First-principles data

With vdW-DF-C09, we obtain for orthorhombic Y2Si2CN6 in Immm a calculated energy gap of 0.28 eV.
Calculations on Hf4BN3 in Pm-3m with DFT (PBEsol) yield an E_f of -1.70 eV per atom.
Calculations on orthorhombic Sr4SeTe2S in Cmmm with r²SCAN+rVV10 yield an E_f of -2.18 eV per atom.
With rMS-RPBEl, we obtain for ScZr3 in Pmm2 an E_f of -0.01 eV per atom.
Calculations on cubic TaNiCo4 in F-43m with PET-OMat-S (machine-learned potential) yield a G_VRH of 75.68 GPa, a Young's modulus E in the Hill approximation of 199.7 GPa, an elastic constant C11 of 277.4 GPa, an elastic constant C12 of 138.0 GPa, an elastic constant C44 of 79.96 GPa and a Poisson's ratio (Voigt–Reuss–Hill average) of 0.320.
With EV93, we obtain for hexagonal NaGaGe in P63/mmc (remark: doubtful) a hole eff. mass (directional harmonic avg.) of 0.102 m₀.
Calculations on Ba4CaS5 in I4/mmm with DFT (r2SCAN) yield a softest optical mode frequency at q = 0 (negative if unstable) of 15.45 cm⁻¹, an average high-frequency dielectric constant of 4.425, an isotropically averaged refractive index n(λ → ∞) of 2.104 and a double refraction (ne − no) of 0.003.
Calculations on Hf2MoPd in P4/mmm with DFT (PBEsol) yield a volume per atom of 17.6 A^3/atom.
Calculations on tetragonal Y2CuAgC in P4/mmm with DFT (r2SCAN) yield a unit cell dimension a of 4.969 Å, a c-axis lattice parameter of 3.823 Å, a theoretical density of 6.357 g/cm^3, a mean distance to the closest neighbouring atom of 2.385 Å and an average distance from Ag to its 22 nearest neighbors of 3.580 Å.
Calculations on rhombohedral Cu2Si in R-3m with r²SCAN+rVV10 yield a near-Fermi-level density of states (DOS, window half-width ≈ 0.2 eV) of 0.248 states/eV per atom.
With DFT (PBEsol), we obtain for BaSrCd2Zn2 in P-3m1 (on the lattice of BaSrAg2Zn2) an intraband plasma frequency ωp (isotropic average) of 4.732 eV, an unscreened plasma energy in the basal plane of 5.229 eV, a c-axis Drude plasma frequency of 3.534 eV, a directionally averaged resistivity–mean free path product of 12.86 10⁻¹⁶ Ω m², a (ρλ)_ab of 10.88 10⁻¹⁶ Ω m² and a ρλ along the c-axis of 20.27 10⁻¹⁶ Ω m².
With DFT (PBEsol), we obtain for tetragonal AgNi7 in P4/mmm a vt (polycrystal) of 3.004 km/s and a Debye temperature from elastic wave velocities of 447.4 K.
Calculations on tetragonal Mg5CdO6 in P4/mmm with hybrid DFT (HSE06) (remark: doubtful: it includes the strain energy of another functional's geometry) yield an E_f of -2.47 eV per atom.
With DFT (r2SCAN), we obtain for orthorhombic Mg2CdO3 in Immm a volume per atom of 10.7 A^3/atom.
Calculations on tetragonal FeCoSn4 in I422 with DFT (r2SCAN) (remark: doubtful) yield a volume per atom of 19.0 A^3/atom.
With AM05, we obtain for cubic CuSi2 in Fm-3m a near-Fermi-level density of states (DOS, window half-width ≈ 0.2 eV) of 0.355 states/eV per atom and a ⟨vF⟩ of 10.93 10⁵ m/s.